Computed values

NpAcNa2Cl8 (#10) by r²SCAN+rVV10 → electron density-of-states effective mass 6.1 m₀, effective DOS N_c (T = 300 K) 3.8e+20 cm^-3, spacing of the two lowest conduction bands in the spin channel of the CBM 0.02 eV, separation between the spin-up and spin-down conduction band minima 0.80 eV, hole effective mass 9.4 m₀, hole DOS effective mass 5.6 m₀
Sr3LaMn2Ti2O12 (R-3m) by r²SCAN+U → bulk modulus K 183 GPa